Relaxed structures from a DFT study of these cases:
- tetrakis(dimethylamido)hafnium adsorbed on a full inhibitor layer of (dimethylamino)trimethylsilane (bound by SiMe3(NMe2) + H* → SiC3H9* + C2H7N; 2.8 per nm²) on wurtzite CoO(0001) with 5.7 bridging OH per nm² (a model of cobalt's native oxide)
- the reaction O-[C3H9Si]* + Hf(NMe2)4 → O-Hf(NMe2)3* + [C3H9Si]NMe2 (Hf(NMe2)4 = tetrakis(dimethylamido)hafnium) at a full inhibitor layer of (dimethylamino)trimethylsilane (bound by SiMe3(NMe2) + H* → SiC3H9* + C2H7N; 2.8 per nm²) on wurtzite CoO(0001) with 5.7 bridging OH per nm² (a model of cobalt's native oxide)
- the reaction O-H* + Hf(NMe2)4 → O-Hf(NMe2)3* + HNMe2 (Hf(NMe2)4 = tetrakis(dimethylamido)hafnium) at a full inhibitor layer of (dimethylamino)trimethylsilane (bound by SiMe3(NMe2) + H* → SiC3H9* + C2H7N; 2.8 per nm²) on wurtzite CoO(0001) with 5.7 bridging OH per nm² (a model of cobalt's native oxide)
- tetrakis(dimethylamido)hafnium adsorbed on a full inhibitor layer of (dimethylamino)trimethylsilane (bound by SiMe3(NMe2) + H* → SiC3H9* + C2H7N; 2.8 per nm²), less one molecule per cell, on wurtzite CoO(0001) with 5.7 bridging OH per nm² (a model of cobalt's native oxide)
- the reaction O-H* + Hf(NMe2)4 → O-Hf(NMe2)3* + HNMe2 (Hf(NMe2)4 = tetrakis(dimethylamido)hafnium) at a full inhibitor layer of (dimethylamino)trimethylsilane (bound by SiMe3(NMe2) + H* → SiC3H9* + C2H7N; 2.8 per nm²), less one molecule per cell, on wurtzite CoO(0001) with 5.7 bridging OH per nm² (a model of cobalt's native oxide)
- the reaction O-[C3H9Si]* + Hf(NMe2)4 → O-Hf(NMe2)3* + [C3H9Si]NMe2 (Hf(NMe2)4 = tetrakis(dimethylamido)hafnium) at a full inhibitor layer of (dimethylamino)trimethylsilane (bound by SiMe3(NMe2) + H* → SiC3H9* + C2H7N; 2.8 per nm²), less one molecule per cell, on wurtzite CoO(0001) with 5.7 bridging OH per nm² (a model of cobalt's native oxide)

They can include metastable forms and reference structures, such as a clean host or a free molecule. Learned potentials proposed many of the starting structures, and made any amorphous part.

A slab (C18Co48H65HfN3O56Si4), relaxed in r2SCAN+rVV10 with the first 40 atoms held:
195
Lattice="12.7368 0 0 -6.3684 11.0304 0 0 0 32.5" pbc="T T F"
H 1.754 0.906 6.001
H 8.122 0.905 6.001
H 0.161 3.662 6
H 6.529 3.664 6.001
H -1.429 6.42 6.001
H 4.937 6.42 6.001
H -3.023 9.176 6.001
H 3.343 9.177 6.001
O 1.616 0.841 6.953
O 7.983 0.842 6.953
O 4.662 0.851 7.036
O 11.029 0.853 7.035
O 0.023 3.599 6.952
O 3.07 3.609 7.035
O 6.391 3.6 6.953
O 9.437 3.61 7.036
O -1.568 6.356 6.953
O 1.477 6.366 7.036
O 4.799 6.357 6.953
O 7.845 6.368 7.035
O -3.161 9.113 6.953
O -0.115 9.124 7.035
O 3.206 9.114 6.953
O 6.253 9.125 7.036
Co -0.131 1.685 7.573
Co 6.237 1.686 7.574
Co -1.722 4.443 7.574
Co 4.645 4.444 7.574
Co -3.314 7.199 7.574
Co 3.053 7.201 7.574
Co -4.906 9.958 7.574
Co 1.461 9.959 7.574
Co 3.227 1.888 7.74
Co 9.595 1.89 7.74
Co 1.635 4.645 7.739
Co 8.002 4.647 7.74
Co 0.044 7.403 7.741
Co 6.411 7.405 7.739
Co -1.549 10.16 7.74
Co 4.818 10.162 7.739
O 6.303 1.825 9.516
O -0.036 1.85 9.506
O -1.675 4.562 9.533
O 4.743 4.581 9.527
O -3.221 7.341 9.508
O 3.136 7.358 9.516
O -4.833 10.102 9.515
O 1.533 10.131 9.531
O 3.188 1.883 9.69
O 9.582 1.858 9.716
O 1.623 4.624 9.701
O 7.986 4.605 9.718
O 0.036 7.385 9.701
O 6.389 7.379 9.693
O -1.561 10.098 9.694
O 4.803 10.123 9.694
Co 1.554 0.919 10.123
Co 7.921 0.94 10.136
Co -0.032 3.695 10.134
Co 6.334 3.67 10.149
Co -1.609 6.427 10.107
Co 4.741 6.44 10.123
Co -3.227 9.189 10.12
Co 3.146 9.206 10.131
Co 4.732 0.905 10.326
Co 11.185 0.932 10.371
Co 3.194 3.71 10.427
Co 1.608 6.459 10.413
Co 7.971 6.466 10.369
Co 0.013 9.208 10.442
Co 6.376 9.209 10.418
Co 9.549 3.679 10.459
O 1.59 0.849 12.035
O -1.606 6.362 12.021
O 4.753 6.373 12.044
O -3.228 9.101 12.031
O 7.929 1.019 12.105
O 6.41 3.526 12.109
O -0.037 3.605 12.051
O 3.116 9.161 12.053
O 4.639 0.824 12.341
O 11.234 0.883 12.341
O 7.949 6.481 12.347
O 3.218 3.685 12.392
O 1.606 6.433 12.384
O 0.022 9.224 12.416
O 6.373 9.193 12.385
Co 6.242 1.697 12.486
O 9.488 3.659 12.504
Co 4.874 4.596 12.725
Co -3.112 7.33 12.733
Co 3.242 7.369 12.743
Co -4.714 10.108 12.748
Co 1.647 10.202 12.74
Co 0.104 1.837 12.771
Co -1.525 4.61 12.768
Co 7.821 4.628 12.921
Co 9.553 1.721 12.956
Co 4.648 10.051 13.043
Co 3.015 1.764 13.083
Co 1.459 4.548 13.057
Co -0.107 7.266 13.07
Co 6.237 7.294 13.059
Co -1.769 9.997 13.079
O -1.768 8.122 14.045
O 1.462 2.657 14.086
O 6.239 5.326 14.127
O 4.6 8.18 14.058
O 3.015 11.013 14.114
O -0.16 5.393 14.154
O -3.419 10.825 14.19
H 10.303 3.328 14.823
H -0.935 2.385 15.033
H 1.33 2.536 15.031
H 5.439 2.505 15.01
H -1.857 7.96 14.989
H 4.498 8.089 15.009
H 3.919 3.394 15.239
H -4.201 8.002 15.25
H 2.226 8.22 15.23
H 0.714 9.14 15.218
C -1.535 3.205 15.445
H 7.052 8.962 15.372
H 7.162 1.303 15.575
C 4.933 3.252 15.632
Si -0.652 4.841 15.651
Si 5.863 4.889 15.691
C 1.684 9.038 15.719
Si 2.617 10.679 15.704
H -2.744 6.178 15.753
C -4.689 8.809 15.808
Si -3.719 10.42 15.768
H 3.778 6.259 15.871
H 0.642 0.84 16.122
H 4.981 10.03 16.232
C 7.866 0.978 16.349
H 8.17 4.112 16.342
H -1.4 9.58 16.283
H 10.802 2.923 16.445
H 1.663 4.164 16.396
C -1.876 6.025 16.402
C 4.684 6.117 16.47
C 1.6 0.674 16.624
H 4.842 2.826 16.637
H -1.424 6.993 16.646
H 4.754 0.236 16.724
H 2.122 1.63 16.732
H 8.449 1.833 16.718
C 7.398 4.788 16.718
H 5.157 7.088 16.651
H 1.48 8.727 16.749
C -2.11 10.292 16.709
C 4.172 10.576 16.728
C 0.814 4.719 16.805
H 7.85 5.778 16.826
H -4.831 8.457 16.835
H 10.885 0.56 16.951
H 1.175 5.722 17.051
H 7.275 0.61 17.194
H -2.243 5.595 17.342
H 4.363 5.739 17.445
H 1.362 0.338 17.637
H 0.515 4.238 17.742
H 7.168 4.43 17.726
H -2.287 9.998 17.747
H 3.981 10.092 17.689
O 9.818 2.945 18.006
H -0.337 1.759 18.632
H -3.411 7.206 18.679
H -0.943 6.983 19.088
H 7.3 2.239 19.209
H 8.244 6.04 19.474
C 0.045 1.924 19.642
H 1.061 2.352 19.557
C -3.547 6.578 19.583
Hf 10.087 3.554 19.709
N -2.454 5.662 19.779
C -1.212 6.366 19.968
H 0.161 0.94 20.128
H -0.392 5.665 20.143
C 7.194 2.426 20.279
N -0.847 2.792 20.368
H 6.289 3.039 20.437
H -3.656 7.274 20.431
H 7.004 1.46 20.777
N 8.376 3.076 20.79
H -1.257 7.059 20.825
C -0.373 3.044 21.71
H 0.623 3.517 21.712
C 8.268 3.335 22.206
H -1.05 3.721 22.243
H -0.292 2.122 22.307
H 7.407 3.983 22.441
H 9.163 3.841 22.581
H 8.139 2.41 22.79

A slab (C15Co48H57HfN3O56Si3), relaxed in r2SCAN+rVV10 with the first 40 atoms held:
183
Lattice="12.7368 0 0 -6.3684 11.0304 0 0 0 32.5" pbc="T T F"
H 1.754 0.906 6.001
H 8.122 0.905 6.001
H 0.161 3.662 6
H 6.529 3.664 6.001
H -1.429 6.42 6.001
H 4.937 6.42 6.001
H -3.023 9.176 6.001
H 3.343 9.177 6.001
O 1.616 0.841 6.953
O 7.983 0.842 6.953
O 4.662 0.851 7.036
O 11.029 0.853 7.035
O 0.023 3.599 6.952
O 3.07 3.609 7.035
O 6.391 3.6 6.953
O 9.437 3.61 7.036
O -1.568 6.356 6.953
O 1.477 6.366 7.036
O 4.799 6.357 6.953
O 7.845 6.368 7.035
O -3.161 9.113 6.953
O -0.115 9.124 7.035
O 3.206 9.114 6.953
O 6.253 9.125 7.036
Co -0.131 1.685 7.573
Co 6.237 1.686 7.574
Co -1.722 4.443 7.574
Co 4.645 4.444 7.574
Co -3.314 7.199 7.574
Co 3.053 7.201 7.574
Co -4.906 9.958 7.574
Co 1.461 9.959 7.574
Co 3.227 1.888 7.74
Co 9.595 1.89 7.74
Co 1.635 4.645 7.739
Co 8.002 4.647 7.74
Co 0.044 7.403 7.741
Co 6.411 7.405 7.739
Co -1.549 10.16 7.74
Co 4.818 10.162 7.739
O -0.048 1.827 9.513
O 6.311 1.829 9.519
O -1.632 4.589 9.512
O 4.724 4.586 9.516
O -3.242 7.333 9.517
O 3.129 7.346 9.524
O -4.829 10.106 9.514
O 1.536 10.096 9.517
O 3.224 1.873 9.706
O 9.589 1.864 9.697
O 1.639 4.629 9.704
O 7.983 4.625 9.699
O 0.037 7.385 9.705
O 6.393 7.379 9.701
O -1.557 10.137 9.702
O 4.791 10.14 9.698
Co 1.57 0.93 10.108
Co 7.933 0.921 10.095
Co -0.012 3.682 10.098
Co 6.333 3.683 10.122
Co -1.617 6.443 10.111
Co 4.742 6.434 10.12
Co -3.21 9.192 10.096
Co 3.146 9.196 10.135
Co 4.785 0.936 10.423
Co 11.159 0.94 10.411
Co 3.203 3.705 10.438
Co 9.561 3.703 10.391
Co 1.601 6.457 10.43
Co 7.96 6.455 10.421
Co 0.01 9.216 10.431
Co 6.365 9.219 10.4
O 1.59 0.869 12.031
O 7.952 0.856 12.013
O 0.015 3.592 12.016
O 6.336 3.596 12.041
O 4.749 6.334 12.043
O -1.603 6.365 12.033
O -3.213 9.095 12.014
O 3.149 9.141 12.062
O 4.758 0.883 12.415
O 11.154 0.913 12.395
O 3.216 3.693 12.416
O 9.566 3.684 12.358
O 1.575 6.423 12.424
O 7.928 6.427 12.409
O 0.006 9.2 12.414
O 6.343 9.214 12.37
Co 0.07 1.824 12.744
Co 6.431 1.801 12.7
Co -1.494 4.57 12.672
Co -3.134 7.321 12.717
Co 3.245 7.346 12.726
Co -4.712 10.108 12.667
Co 4.877 4.588 12.808
Co 1.658 10.135 12.757
Co 3.064 1.767 13.03
Co 9.444 1.787 13
Co -0.132 7.283 13.033
Co 6.205 7.287 13.012
Co 1.455 4.521 13.064
Co 7.806 4.528 13.051
Co -1.756 10.016 13.051
Co 4.628 10.057 13.061
O 7.793 2.631 14.029
O 1.439 2.627 14.065
O -1.785 8.105 14.076
O 4.582 8.109 14.081
O -0.232 5.295 14.208
O -3.414 10.743 14.205
O 2.988 10.966 14.198
O 6.205 5.298 14.268
H 9.694 4.132 14.824
H 5.542 2.309 14.875
H 3.248 5.249 14.905
H 6.746 9.102 14.853
H 7.776 2.524 14.984
H 1.313 2.56 15.014
H -3.25 5.879 15.016
H 4.487 7.771 14.991
H 8.054 7.908 14.968
H -1.88 8.071 15.031
H 3.833 2.093 15.309
H 2.28 6.636 15.416
C -2.804 4.985 15.468
C 7.6 8.78 15.455
H 0.474 9.875 15.49
H 1.642 8.562 15.57
C 4.852 2.223 15.72
Si -0.94 5.101 15.674
Si -3.94 10.216 15.666
C 2.946 5.842 15.782
Si 2.732 10.782 15.811
H 0.594 0.814 15.925
H -0.752 2.631 15.876
C 1.368 9.521 16.018
H 5.092 1.286 16.248
Hf 5.785 5.191 16.16
H 4.781 9.403 16.294
H -1.546 9.899 16.34
H 9.437 4.807 16.426
H 2.344 5.179 16.421
H -0.484 7.462 16.425
H 7.199 8.463 16.422
C 1.434 0.496 16.543
H 9.179 2.173 16.494
C -0.485 3.486 16.504
N 4.115 6.36 16.477
H 11.401 0.093 16.58
H 7.499 1.574 16.559
N 4.936 3.376 16.581
C 8.548 1.307 16.718
C 4.314 10.307 16.684
H 2.038 1.371 16.788
H 0.576 3.414 16.759
C -2.519 9.726 16.803
C -0.494 6.469 16.876
H 8.64 6.897 16.918
H -2.562 8.675 17.101
H 1.091 9.34 17.06
H 2.991 3.048 17.337
H 0.501 6.308 17.298
H -1.042 3.385 17.442
H 1.023 0.107 17.479
H 3.07 7.875 17.523
C 4.015 3.236 17.691
N 7.071 5.721 17.683
H -1.202 6.487 17.71
C 3.744 7.03 17.709
H -2.545 10.314 17.724
H 8.651 1.119 17.792
H 4.141 10.168 17.755
C 8.251 6.535 17.865
H 4.633 7.415 18.212
H 3.968 4.143 18.297
H 4.289 2.399 18.351
H 9.054 5.968 18.362
H 3.22 6.352 18.405
H 8.041 7.409 18.503
H 5.812 4.533 18.908
C 6.696 5.167 18.978
H 7.503 4.546 19.395
H 6.48 5.961 19.708

A slab (C17Co48H64HfN4O56Si3), relaxed in r2SCAN+rVV10 with the first 40 atoms held:
193
Lattice="12.7368 0 0 -6.3684 11.0304 0 0 0 30" pbc="T T F"
H 1.754 0.906 6
H 8.122 0.905 6.001
H 0.161 3.662 6
H 6.529 3.664 6.001
H -1.429 6.42 6.001
H 4.937 6.42 6
H -3.023 9.176 6.001
H 3.343 9.177 6.001
O 1.616 0.841 6.953
O 7.983 0.842 6.953
O 4.662 0.851 7.036
O 11.029 0.853 7.035
O 0.023 3.599 6.952
O 3.07 3.609 7.035
O 6.391 3.6 6.953
O 9.437 3.61 7.036
O -1.568 6.356 6.953
O 1.477 6.366 7.035
O 4.799 6.357 6.953
O 7.845 6.368 7.035
O -3.161 9.113 6.953
O -0.115 9.124 7.035
O 3.206 9.114 6.953
O 6.253 9.125 7.036
Co -0.131 1.685 7.573
Co 6.237 1.686 7.574
Co -1.722 4.443 7.574
Co 4.645 4.444 7.575
Co -3.314 7.199 7.574
Co 3.053 7.201 7.575
Co -4.906 9.958 7.574
Co 1.461 9.959 7.574
Co 3.227 1.888 7.74
Co 9.595 1.89 7.74
Co 1.635 4.645 7.739
Co 8.002 4.647 7.74
Co 0.044 7.403 7.741
Co 6.411 7.405 7.74
Co -1.549 10.16 7.74
Co 4.818 10.162 7.739
O -0.039 1.834 9.524
O 6.296 1.801 9.531
O -1.643 4.597 9.525
O 4.746 4.589 9.505
O 3.124 7.342 9.512
O -3.244 7.368 9.525
O -4.844 10.108 9.512
O 1.563 10.126 9.503
O 3.209 1.854 9.712
O 9.588 1.869 9.705
O 1.583 4.624 9.691
O 7.988 4.617 9.702
O 0.026 7.364 9.693
O 6.42 7.373 9.69
O -1.578 10.127 9.715
O 4.803 10.148 9.694
Co 1.551 0.907 10.15
Co 7.936 0.937 10.132
Co 6.347 3.661 10.12
Co -1.637 6.451 10.126
Co 4.756 6.452 10.078
Co 3.162 9.196 10.107
Co -0.049 3.674 10.165
Co -3.252 9.212 10.153
Co 3.181 3.722 10.343
Co 4.77 0.927 10.433
Co 11.164 0.946 10.419
Co 9.562 3.702 10.422
Co 7.977 6.45 10.428
Co 1.598 6.453 10.413
Co 0.035 9.208 10.35
Co 6.367 9.207 10.401
O 6.326 3.548 12.036
O 4.771 6.394 11.989
O 3.168 9.099 12.02
O 1.601 0.807 12.078
O 7.949 0.867 12.054
O -0.048 3.588 12.096
O -1.65 6.457 12.052
O -3.291 9.232 12.093
O 3.152 3.778 12.309
O 0.104 9.183 12.318
O 11.165 0.916 12.398
O 9.564 3.69 12.399
O 1.579 6.425 12.389
O 7.972 6.403 12.408
O 6.345 9.162 12.351
O 4.703 0.886 12.49
Co 4.852 4.624 12.656
Co -1.541 4.66 12.71
Co 3.243 7.319 12.721
Co 1.722 10.13 12.75
Co 0.089 1.803 12.798
Co 6.419 1.786 12.784
Co 3.027 1.893 12.841
Co -3.155 7.415 12.781
Co -1.634 9.976 12.822
Co -4.806 10.083 12.937
Co 7.804 4.501 13.047
Co 6.244 7.247 13.046
Co 4.655 10.025 13.003
Co 9.457 1.774 13.053
Co 1.427 4.547 13.054
Co -0.117 7.314 13.053
O 4.595 8.105 14.031
O 1.499 2.553 14.108
O 7.789 2.603 14.079
O -0.235 5.463 14.136
O -1.76 8.333 14.052
O 6.132 5.297 14.167
O 3.062 10.856 14.177
H 7.865 8.314 14.648
H 4.851 2.613 14.701
H 1.69 0.45 14.903
H 3.5 3.75 14.873
O -4.572 10.515 14.873
H 7.756 2.563 15.039
H 4.565 8.025 14.988
H -1.891 8.454 15.002
H 1.631 2.358 15.064
H 2.24 8.039 15.085
H 8.405 6.729 15.247
H 4.32 0.548 15.274
H -1.421 2.882 15.301
C 4.413 3.383 15.348
H 10.015 4.084 15.308
H 0.807 9.016 15.409
H -0.486 10.758 15.394
H 6.758 7.266 15.546
C 7.798 7.623 15.497
Si 5.605 4.782 15.643
Si -0.574 5.202 15.73
C 1.826 8.807 15.749
Si 2.912 10.343 15.735
C -1.795 3.778 15.808
H 5.414 9.912 15.849
C 5.073 0.193 15.987
H 3.768 6.427 15.983
H -0.188 1.125 16.241
H 1.643 4.13 16.227
H -2.337 6.941 16.223
H 4.112 2.892 16.273
H 7.984 4.49 16.397
H 7.548 0.949 16.465
H 5.502 1.084 16.473
H 1.621 5.874 16.499
H -0.699 7.532 16.533
C 4.561 9.913 16.535
C 1.045 4.952 16.62
C 4.605 6.059 16.582
C -1.351 6.658 16.591
N -4.506 8.261 16.702
C 8.546 0.662 16.791
H 9.192 1.545 16.763
H 10.686 3.501 16.835
C 6.997 4.191 16.756
H 1.76 8.37 16.75
N 1.806 1.341 16.879
H 6.99 3.102 16.861
H 5.189 6.906 16.943
N -1.883 10.312 16.935
H 4.514 8.926 17.005
Hf -3.926 10.267 16.951
C 0.38 1.544 17.077
H 0.121 2.606 17.144
H 4.784 10.625 17.33
H 4.171 5.567 17.459
H 8.764 6.379 17.51
H -0.055 9.424 17.527
H 0.909 4.795 17.692
H -1.464 6.419 17.653
H 8.47 0.344 17.835
H 2.543 3.099 17.849
H 6.887 4.599 17.763
C 8.221 7.295 17.785
H 0.012 1.075 18.008
H 3.56 1.67 18.021
C 2.518 2.008 17.966
C -0.952 9.886 17.955
H 7.201 6.98 18.056
H -1.419 9.157 18.619
H 6.42 9.351 18.607
H -0.608 10.736 18.568
H -4.046 7.71 18.676
H 2.061 1.798 18.945
N -4.402 10.14 18.958
C 7.047 9.686 19.436
H -2.625 10.957 19.742
H 6.505 10.482 19.972
H 7.146 8.841 20.138
C -3.568 10.521 20.075
H 2.307 0.232 20.724
H -3.327 9.654 20.714

A slab (C9Co48H40O56Si3), relaxed in r2SCAN+rVV10 with the first 40 atoms held:
156
Lattice="12.7368 0 0 -6.3684 11.0304 0 0 0 25" pbc="T T F"
H 1.754 0.906 6.001
H 8.122 0.905 6.001
H 0.161 3.662 6
H 6.529 3.664 6.001
H -1.429 6.42 6.001
H 4.937 6.42 6.001
H -3.023 9.176 6.001
H 3.343 9.177 6.001
O 1.616 0.841 6.953
O 7.983 0.842 6.953
O 4.662 0.851 7.036
O 11.029 0.853 7.035
O 0.023 3.599 6.952
O 3.07 3.609 7.035
O 6.391 3.6 6.953
O 9.437 3.61 7.036
O -1.568 6.356 6.953
O 1.477 6.366 7.035
O 4.799 6.357 6.953
O 7.845 6.368 7.035
O -3.161 9.113 6.953
O -0.115 9.124 7.035
O 3.206 9.114 6.953
O 6.253 9.125 7.036
Co -0.131 1.685 7.573
Co 6.237 1.686 7.574
Co -1.722 4.443 7.574
Co 4.645 4.444 7.574
Co -3.314 7.199 7.574
Co 3.053 7.201 7.574
Co -4.906 9.958 7.574
Co 1.461 9.959 7.574
Co 3.227 1.888 7.74
Co 9.595 1.89 7.74
Co 1.635 4.645 7.739
Co 8.002 4.647 7.74
Co 0.044 7.403 7.741
Co 6.411 7.405 7.739
Co -1.549 10.16 7.74
Co 4.818 10.162 7.739
O -0.051 1.822 9.518
O 6.325 1.824 9.514
O -1.636 4.587 9.516
O 4.726 4.576 9.515
O -3.237 7.338 9.52
O 3.13 7.332 9.518
O -4.822 10.1 9.512
O 1.547 10.094 9.514
O 3.218 1.86 9.701
O 9.592 1.866 9.701
O 1.619 4.615 9.704
O 7.988 4.624 9.702
O 0.035 7.371 9.703
O 6.403 7.378 9.702
O -1.562 10.127 9.7
O 4.803 10.135 9.702
Co 1.566 0.919 10.118
Co 7.941 0.917 10.104
Co -0.029 3.671 10.128
Co 6.342 3.674 10.119
Co -1.621 6.437 10.121
Co 4.751 6.43 10.103
Co -3.215 9.189 10.125
Co 3.157 9.184 10.12
Co 4.792 0.934 10.402
Co 11.157 0.937 10.418
Co 3.193 3.693 10.414
Co 9.565 3.703 10.407
Co 1.602 6.445 10.421
Co 7.971 6.454 10.422
Co 0.013 9.208 10.407
Co 6.383 9.216 10.405
O 1.569 0.845 12.035
O 7.96 0.842 12.023
O 6.342 3.587 12.039
O -1.62 6.382 12.045
O 4.761 6.353 12.023
O -3.224 9.121 12.043
O 3.153 9.091 12.04
O -0.036 3.586 12.052
O 4.789 0.903 12.38
O 11.134 0.9 12.408
O 3.18 3.673 12.393
O 9.553 3.69 12.382
O 1.579 6.408 12.413
O 7.948 6.423 12.416
O 0.014 9.187 12.382
O 6.368 9.197 12.381
Co 0.062 1.804 12.75
Co 6.446 1.804 12.727
Co -1.53 4.602 12.722
Co 4.841 4.582 12.724
Co 3.246 7.31 12.734
Co 1.664 10.102 12.728
Co -3.133 7.351 12.756
Co -4.72 10.106 12.759
Co 3.067 1.763 13.033
Co 9.428 1.772 13.014
Co 1.442 4.516 13.047
Co 7.811 4.526 13.041
Co -0.13 7.284 13.037
Co 6.233 7.288 13.005
Co -1.715 10.043 13.029
Co 4.627 10.034 13.031
O 1.42 2.604 14.094
O 7.809 2.615 14.062
O 4.617 8.123 14.057
O -1.761 8.17 14.073
O -3.356 10.907 14.098
O -0.223 5.334 14.188
O 6.144 5.311 14.184
O 2.968 10.843 14.178
H 1.326 2.505 15.044
H 7.717 2.473 15.007
H 4.528 7.98 15.002
H -1.874 8.091 15.023
H -3.458 10.857 15.051
H 5.418 2.456 15.225
H -0.935 2.478 15.326
H 3.912 3.368 15.337
H 10.293 3.388 15.31
H 2.22 8.027 15.27
H 0.746 8.975 15.471
Si -0.553 4.933 15.742
Si 5.825 4.887 15.735
Si 2.718 10.445 15.747
C 4.906 3.246 15.784
C -1.475 3.295 15.815
C 1.763 8.829 15.858
H 3.782 6.279 16.025
H -2.582 6.353 16
H 5.099 9.742 16.111
H 7.071 0.823 16.175
H 8.199 4.237 16.225
H 1.788 4.206 16.309
C 4.709 6.131 16.586
C -1.664 6.195 16.573
C 4.361 10.344 16.647
C 8.048 0.69 16.65
H 8.552 1.66 16.71
C 7.415 4.81 16.725
C 1.028 4.859 16.745
H 5.201 7.098 16.725
H -1.152 7.153 16.706
H 11.149 0.319 16.75
H 4.764 2.894 16.811
H -1.674 2.999 16.85
H 1.467 5.858 16.809
H 7.806 5.819 16.881
H 1.676 8.481 16.892
H -1.96 5.846 17.567
H 4.425 5.771 17.58
H 7.863 0.364 17.678
H 7.253 4.366 17.712
H 4.25 9.928 17.652
H 0.837 4.519 17.766

A slab (C17Co48H64HfN4O56Si3), relaxed in r2SCAN+rVV10 with the first 40 atoms held:
193
Lattice="12.7368 0 0 -6.3684 11.0304 0 0 0 30" pbc="T T F"
H 1.754 0.906 6
H 8.122 0.905 6.001
H 0.161 3.662 6
H 6.529 3.664 6.001
H -1.429 6.42 6.001
H 4.937 6.42 6
H -3.023 9.176 6.001
H 3.343 9.177 6.001
O 1.616 0.841 6.953
O 7.983 0.842 6.953
O 4.662 0.851 7.036
O 11.029 0.853 7.035
O 0.023 3.599 6.952
O 3.07 3.609 7.035
O 6.391 3.6 6.953
O 9.437 3.61 7.036
O -1.568 6.356 6.953
O 1.477 6.366 7.035
O 4.799 6.357 6.953
O 7.845 6.368 7.035
O -3.161 9.113 6.953
O -0.115 9.124 7.035
O 3.206 9.114 6.953
O 6.253 9.125 7.036
Co -0.131 1.685 7.573
Co 6.237 1.686 7.574
Co -1.722 4.443 7.574
Co 4.645 4.444 7.575
Co -3.314 7.199 7.574
Co 3.053 7.201 7.575
Co -4.906 9.958 7.574
Co 1.461 9.959 7.574
Co 3.227 1.888 7.74
Co 9.595 1.89 7.74
Co 1.635 4.645 7.739
Co 8.002 4.647 7.74
Co 0.044 7.403 7.741
Co 6.411 7.405 7.74
Co -1.549 10.16 7.74
Co 4.818 10.162 7.739
O -0.025 1.831 9.52
O 6.29 1.796 9.528
O -1.632 4.592 9.529
O 4.717 4.572 9.516
O -3.242 7.365 9.532
O 3.145 7.366 9.504
O -4.826 10.087 9.503
O 1.571 10.13 9.5
O 3.208 1.864 9.715
O 9.598 1.871 9.702
O 1.586 4.63 9.702
O 7.984 4.604 9.702
O 0.007 7.379 9.686
O 6.41 7.364 9.69
O -1.596 10.129 9.717
O 4.824 10.154 9.693
Co 1.562 0.886 10.133
Co 7.94 0.945 10.119
Co 6.335 3.657 10.112
Co -1.64 6.446 10.139
Co 4.752 6.437 10.081
Co 3.178 9.219 10.111
Co -0.045 3.661 10.173
Co -3.255 9.201 10.204
Co 0.03 9.227 10.335
Co 4.762 0.928 10.441
Co 11.175 0.951 10.419
Co 3.165 3.71 10.388
Co 9.568 3.701 10.422
Co 7.974 6.441 10.414
Co 1.602 6.487 10.359
Co 6.388 9.207 10.4
O 1.615 0.699 12.037
O 7.953 0.886 12.037
O 6.3 3.544 12.027
O 4.749 6.356 11.994
O 3.197 9.136 12.024
O -0.005 3.539 12.117
O -1.621 6.425 12.067
O -3.301 9.211 12.142
O 1.596 6.533 12.334
O 0.105 9.219 12.298
O 6.373 9.158 12.34
O 11.193 0.94 12.391
O 3.083 3.738 12.39
O 9.58 3.695 12.401
O 7.972 6.388 12.393
O 4.697 0.89 12.49
Co -1.507 4.626 12.721
Co 4.817 4.587 12.675
Co 3.279 7.365 12.727
Co 1.727 10.152 12.735
Co 0.17 1.736 12.829
Co 6.412 1.783 12.772
Co -3.138 7.387 12.79
Co -1.644 9.978 12.827
Co 2.969 1.814 12.886
Co 1.408 4.667 12.864
Co 9.474 1.777 13.043
Co 7.8 4.489 13.034
Co 6.251 7.251 12.98
Co -0.107 7.354 13.03
Co 4.702 10.049 12.989
Co -4.801 10.055 13.089
O 4.658 8.116 14.032
O 7.79 2.598 14.059
O -0.132 5.421 14.104
O -1.69 8.315 14.061
O 3.059 10.899 14.144
O 6.119 5.25 14.155
O 1.534 1.98 14.321
H -4.514 7.901 14.646
H 1.53 1.058 14.676
H 4.79 2.635 14.838
H 3.453 3.79 14.936
H 7.755 2.568 15.018
H 4.65 8.031 14.988
H -1.808 8.456 15.012
O -4.678 10.323 14.991
H 4.305 0.499 15.142
H 2.349 8.068 15.139
H -3.677 6.421 15.201
H -0.484 10.749 15.33
H -1.213 2.82 15.367
C 4.36 3.447 15.435
H 10.195 3.993 15.402
H 7.341 6.636 15.493
C 8.291 7.18 15.471
H 0.907 9.03 15.46
Si 5.631 4.789 15.656
Si -0.359 5.131 15.714
H 5.492 10.182 15.735
Si 2.966 10.414 15.712
C 1.934 8.847 15.789
C 5.03 0.15 15.885
C -1.589 3.72 15.87
H 1.673 3.777 16.081
H 3.952 6.578 16.14
H 2.009 5.509 16.177
H 2.266 1.799 16.336
H 5.417 1.041 16.408
H 4.072 3.023 16.397
H 8.004 4.351 16.415
H -1.952 6.993 16.398
C 4.661 10.076 16.443
H 7.525 0.91 16.476
C 1.298 4.727 16.459
H -0.249 7.435 16.523
H 0.049 1.293 16.604
C 4.856 6.197 16.622
H 9.129 1.624 16.738
C 6.997 4.071 16.731
C -0.961 6.619 16.653
N -4.165 7.872 16.688
C 8.55 0.697 16.779
H 6.938 2.98 16.761
H 5.557 7.022 16.77
H 1.892 8.439 16.805
H 4.705 9.061 16.844
Hf -3.988 9.952 16.783
N -1.95 10.242 16.786
H -1.796 3.462 16.913
N 2.053 1.315 17.211
H 4.854 10.745 17.283
C 0.629 1.548 17.489
H -0.11 9.463 17.491
H 1.266 4.698 17.551
H 4.562 5.841 17.615
H 9.219 6.08 17.614
H -0.976 6.377 17.721
H 8.519 0.375 17.825
H 0.429 2.59 17.75
H 6.886 4.41 17.764
C 8.575 6.952 17.806
C -1.065 9.856 17.862
H 7.571 6.557 18.019
H 3.921 1.593 18.155
H 0.332 0.902 18.317
C 2.878 1.887 18.284
H 2.808 2.98 18.304
H 6.253 8.774 18.262
H -1.521 9.078 18.478
H -0.819 10.71 18.519
H -3.801 7.446 18.708
N -4.728 9.803 18.755
C 6.758 9.194 19.133
H 2.526 1.504 19.238
H 6.059 9.906 19.61
H -2.989 10.537 19.695
H 6.906 8.373 19.855
C -3.966 10.116 19.94
H -3.787 9.214 20.553
H -4.478 10.838 20.603
